First-principles data

1. non-crystalline Al₂O₃ layer over a non-crystalline InGaZn₄O₇ underlayer, Zn atom (bonded to 3 O at 1.93 to 2.10 Å and 1 N at 2.04 Å; bonded to the added N; 5.4 Å into the amorphous InGaZn4O7 from the interface) at N on O's site with added H (charge 0; 6.8 Å into the amorphous InGaZn4O7 from the interface) in a stack: HSE06 ΔSCF (remark: atoms' shifts narrowly missed their lab check; one small model of the interface; includes a wider rearrangement of the stack) ΔE_B(Zn 2p) referenced to the average line position inside the a-InGaZn₄O₇ layer without the defect 0.17 eV
2. a-InZnO (In:Zn = 1:1), Zn atom (neighbours O at 1.90, 1.92 and 2.01 Å; H at 1.66 Å; nearest metal Zn at 2.98 Å; 1.66 Å from the defect) at an O vacancy holding two H (charge +2; as one H on metal and a hydroxyl; the missing O was bonded to 3 In and 1 Zn; nearest metals Zn at 1.8 Å, In at 2.2 Å, In at 2.3 Å, In at 2.8 Å and In at 3.0 Å): LAK ΔSCF on r2SCAN geometries (remark: not checked against measurements; a learned potential made the glass; without the cell's charged background, about 0.2 eV higher per unit of positive charge) E_B(Zn 2p) − ⟨E_B(Zn 2p, defect-free film)⟩ 0.92 eV
3. amorphous phase of In-Ga-Zn-O with 5:1:6 cation stoichiometry, Zn atom (neighbours O at 1.84, 1.88 and 1.89 Å; nearest metal Zn at 2.94 Å; 2.34 Å from the defect) at an O vacancy (charge +2; the missing O was bonded to 1 In and 3 Zn; nearest metals Zn at 2.2 Å, In at 2.3 Å, Zn at 2.3 Å, Zn at 2.9 Å and Zn at 3.7 Å): HSE06 ΔSCF on r2SCAN geometries (remark: not checked against measurements; a learned potential made the glass; includes a lasting rearrangement of the glass; without the cell's charged background, about 0.2 eV higher per unit of positive charge) E_B(Zn 2p) − ⟨E_B(Zn 2p, defect-free film)⟩ 1.01 eV
4. amorphous phase of In-Ga-Zn-O with 1:3:2 cation stoichiometry, Zn atom (neighbours O at 1.94, 1.94, 1.99 and 2.15 Å; nearest metal Ga at 2.98 Å), sample 8, generated by quenching, no defect introduced: r2SCAN ΔSCF (remark: not checked against measurements; a learned potential made the glass) E_B(Zn 2p) − ⟨E_B(Zn 2p, defect-free film)⟩ 0.10 eV
5. amorphous phase of In-Ga-Zn-O with 10:1:1 cation stoichiometry, Zn atom (neighbours O at 1.90, 1.94, 2.02, 2.19 and 2.23 Å; nearest metal In at 2.93 Å), sample 5, generated by quenching, no defect introduced: LAK ΔSCF on r2SCAN geometries (remark: not checked against measurements; a learned potential made the glass) E_B(Zn 2p) − ⟨E_B(Zn 2p, defect-free film)⟩ -0.39 eV
6. non-crystalline Al₂O₃ layer over a non-crystalline InGaZnO₄ underlayer, Zn atom (bonded to 3 O at 1.99 to 2.10 Å and 1 Ga at 2.46 Å; 1.8 Å from the defect's centre; 3.9 Å into the amorphous InGaZnO4 from the interface) at an O vacancy (charge 0; 3.9 Å into the amorphous InGaZnO4 from the interface) in a stack: PBEsol ΔSCF on HSE06 geometries (remark: atoms' shifts narrowly missed their lab check; one small model of the interface; includes a wider rearrangement of the stack) ΔE_B(Zn 2p) relative to the same atom in the defect-free system -0.54 eV, initial-state Zn 2p binding energy shift relative to the same atom in the defect-free structure 0.08 eV, Zn 2p ΔBE, final-state part (with defect minus without, same atom) -0.62 eV
7. a-InZnO (In:Zn = 1:5), Zn atom (neighbours O at 1.97, 1.98 and 1.99 Å; H at 1.66 Å; nearest metal Zn at 2.80 Å; 1.66 Å from the defect) at interstitial H (charge -1; as H on metal; nearest metals Zn at 1.7 Å, Zn at 1.7 Å, Zn at 2.9 Å, Zn at 3.1 Å and Zn at 3.2 Å): HSE06 ΔSCF on r2SCAN geometries (remark: not checked against measurements; a learned potential made the glass; usually not the lowest form at this charge; without the cell's charged background, about 0.2 eV higher per unit of positive charge) E_B(Zn 2p) − ⟨E_B(Zn 2p, defect-free film)⟩ 0.01 eV
8. amorphous phase of In-Ga-Zn-O with 3:1:2 cation stoichiometry, Zn atom (neighbours O at 1.91, 1.98 and 2.00 Å; H at 1.67 Å; nearest metal Zn at 2.86 Å; 1.67 Å from the defect) at an O vacancy holding one H (charge -1; as H on metal; the missing O was bonded to 1 In and 2 Zn; nearest metals Zn at 1.8 Å, In at 1.9 Å, Zn at 1.9 Å, In at 3.1 Å and Ga at 3.5 Å): LAK ΔSCF on r2SCAN geometries (remark: not checked against measurements; a learned potential made the glass; it may ionize in a larger cell; metals trap two of the electrons, and in HSE06 such forms are almost never as stable as charge +1; without the cell's charged background, about 0.2 eV higher per unit of positive charge) E_B(Zn 2p) − ⟨E_B(Zn 2p, defect-free film)⟩ -0.03 eV
9. amorphous In-Zn oxide (In:Zn = 1:3), Zn atom (with a share of the trapped electrons; neighbours O at 1.93 and 1.97 Å; nearest metal Zn at 2.37 Å; 1.53 Å from the defect) at an O vacancy with one H 3.2 Å away (charge -1; as H on metal; the missing O was bonded to 4 Zn; the metals nearest to the vacant site are Zn at 1.5 Å, Zn at 1.6 Å, Zn at 2.0 Å, Zn at 2.7 Å and Zn at 3.2 Å): r2SCAN ΔSCF (remark: not checked against measurements; a learned potential made the glass; it may ionize in a larger cell; metals trap two of the electrons, and in HSE06 such forms are almost never as stable as charge +1; without the cell's charged background, about 0.2 eV higher per unit of positive charge) E_B(Zn 2p) − ⟨E_B(Zn 2p, defect-free film)⟩ 0.20 eV
10. amorphous phase of In-Ga-Zn-O with 1:4:1 cation stoichiometry, Zn atom (neighbours O at 1.88, 2.03, 2.03 and 2.15 Å; nearest metal Ga at 2.82 Å; 2.36 Å from the defect) at an O vacancy (charge +2; the missing O was bonded to 1 Ga and 2 Zn; nearest metals Ga at 2.2 Å, Zn at 2.4 Å, Zn at 2.6 Å, Ga at 3.2 Å and Ga at 3.5 Å): r2SCAN ΔSCF (remark: not checked against measurements; a learned potential made the glass; includes a lasting rearrangement of the glass; without the cell's charged background, about 0.2 eV higher per unit of positive charge) E_B(Zn 2p) − ⟨E_B(Zn 2p, defect-free film)⟩ 1.03 eV
11. sapphire (Al₂O₃), Zn(Al)-Ga(Al) complex, charge -1, atom: Zn with 6 O at 1.94 to 2.19 Å, part of the defect: HSE06 ΔSCF on r2SCAN geometries (remark: such values missed their lab check, which had only other elements) Zn 2p core-level binding energy shift relative to substitutional Zn on the Al site in charge state -1 0.01 eV
12. amorphous In-Ga-Zn oxide (In:Ga:Zn = 3:1:1), Zn atom (neighbours O at 1.97, 2.00 and 2.01 Å; H at 1.67 Å; nearest metal Zn at 3.29 Å; 1.67 Å from the defect) at an O vacancy holding two H (charge 0; as two H on metals; the missing O was bonded to 3 In and 1 Zn; nearest metals In at 2.1 Å, In at 2.1 Å, Zn at 2.3 Å, In at 2.5 Å and Zn at 2.9 Å): LAK ΔSCF on r2SCAN geometries (remark: not checked against measurements; a learned potential made the glass) E_B(Zn 2p) − ⟨E_B(Zn 2p, defect-free film)⟩ -0.06 eV
13. amorphous phase of In-Ga-Zn-O with 5:1:3 cation stoichiometry, Zn atom (neighbours O at 1.94, 1.96 and 1.97 Å; H at 1.64 Å; nearest metal Zn at 2.89 Å; 1.64 Å from the defect) at an O vacancy holding one H (charge -1; as H on metal; the missing O was bonded to 2 In and 2 Zn; nearest metals In at 1.6 Å, In at 2.0 Å, Zn at 2.1 Å, Zn at 3.2 Å and Zn at 3.5 Å): r2SCAN ΔSCF (remark: not checked against measurements; a learned potential made the glass; metals trap two of the electrons, and in HSE06 such forms are almost never as stable as charge +1; without the cell's charged background, about 0.2 eV higher per unit of positive charge) E_B(Zn 2p) − ⟨E_B(Zn 2p, defect-free film)⟩ 0.11 eV
14. amorphous Ga-Zn oxide (Ga:Zn = 1:1), metal with a share of the trapped electrons at interstitial H (charge -1; with two electrons trapped on metals): r2SCAN ΔSCF (remark: not checked against measurements; a learned potential made the glass; without the cell's charged background, about 0.2 eV higher per unit of positive charge; some sites may ionize in a larger cell; most sites include a lasting rearrangement of the glass) avg. ΔBE(Zn 2p) (5 sites bonded to 2 O, vs. mean Zn BE of the defect-free film) 0.29 eV, avg. ΔBE(Zn 2p) (22 sites bonded to 3 O, vs. mean Zn BE of the defect-free film) -0.18 eV
15. β-Ga2O3 (C2/m), Zn on Ga's site next to interstitial Ga, charge +2, on the Ga site with 4 O at 1.84 to 1.87 Å, atom: Zn with 4 O at 1.85 to 2.00 Å and 1 Ga at 2.45 Å, part of the defect: PBEsol ΔSCF on r2SCAN geometries (remark: such values missed their lab check, which had only other elements) Zn 2p core-level binding energy shift relative to substitutional Zn on the Ga site in charge state -1 2.30 eV
16. bixbyite In2O3 (Ia-3), Mo on In's site next to Zn on In's site, charge +2, on the In site with 6 O at 2.13 to 2.23 Å, atom: Zn with 4 O at 1.96 to 2.14 Å, part of the defect: HSE06 ΔSCF on r2SCAN geometries (remark: such values missed their lab check, which had only other elements) Zn 2p core-level binding energy shift relative to substitutional Zn on the In site in charge state -1 1.39 eV